Q: What does r²SCAN+rVV10 shifted to the HSE06 gap give for monoclinic P4S6 (space group P21/m)?
A: The onset of direct absorption at 1 per μm is 3.10 eV, the computed onset above band gap is 0.22 eV, the onset of direct absorption at 10 per μm is 3.36 eV, the direct absorption at 589 nm is 0.00 per μm and the efficiency of an ideal solar cell 0.5 μm thick by direct absorption is 3.5 %.

Q: What does DFT-r2SCAN give for orthorhombic Nb14WSb (space group Cmmm)?
A: The computed band gap with spin-orbit coupling is 0.00 eV.

Task: estimate the r²SCAN+U result for trigonal Ba3ZnPu2O9 (space group P-3m1).
Answer: net magnetic moment 0.00 μB/atom

Q: What does DFT-HSE06 give for La2MgS4 (space group I-42d)?
A: The computed band gap is 2.98 eV.

Task: estimate the DFT-r2SCAN result for orthorhombic CaCoSi3 (space group Cmmm).
Answer: quadrupole coupling size (Co) 42.3 MHz and highest NQR line (Co) 9.06 MHz

Q: What does r²SCAN+rVV10 give for Rb2PbHgCl6 (space group R-3)?
A: The formation energy is -1.61 eV/atom.

Q: What does DFT-r2SCAN give for tetragonal Hf4FeCu (space group P4/mmm)?
A: The shear modulus is 54.3 GPa, the Young's modulus is 142 GPa, the Poisson ratio is 0.31, the density is 12.7 g/cm³, the hydrostatic bulk modulus is 124 GPa and the universal anisotropy index is 0.12.

Task: estimate the DFT-r2SCAN result for monoclinic Sr2InGa3 (space group Cm).
Answer: formation energy -0.55 eV/atom

Task: estimate the DFT-r2SCAN result for NbVCu2Si4 (space group P4mm).
Answer: permittivity at 633 nm (ε1) 17 and permittivity at 633 nm (ε2) 30

Task: estimate the DFT-r2SCAN result for Sc2IrGe (space group P21/m).
Answer: elastic constant (C46) 0.1 GPa

Q: What does DFT-r2SCAN give for Ca8Mg2Ag (space group C2/m)?
A: The formation energy is -0.05 eV/atom.

Q: What does r²SCAN+rVV10 give for monoclinic GdAg3Br6 (space group C2)?
A: The effective density of valence states at 300 K is 1.3e+20 per cm³, the distance to the next valence band of its spin is 0.09 eV and the distance to the valence top of the other spin is 0.01 eV.

Q: What does DFT-r2SCAN give for rhombohedral La2RhIr3 (space group R-3m)?
A: The width of hyperbolic range is 0.00 eV and the mean interband ε2 from 800 to 2500 nm is 63.

Q: What does DFT-r2SCAN give for RbBe2(BO3)F2 (space group R-3c)?
A: The electrons per atom (filled shells, F 2p) is 5.7 and the band centre from the valence band top (filled shells, F 2p) is -1.81 eV.

Q: What does DFT-r2SCAN give for tetragonal Ni5SiBi (space group P4/mmm)?
A: The interband ε2 (3 eV) is 9.1 and the interband ε2 (5 eV) is 8.2.

Q: What does DFT-r2SCAN give for triclinic SmCuW2O8 (space group P-1)?
A: The shear modulus is 45.1 GPa, the Young's modulus is 118 GPa, the Poisson ratio is 0.31, the density is 7.58 g/cm³, the hydrostatic bulk modulus is 95.8 GPa and the universal anisotropy index is 0.58.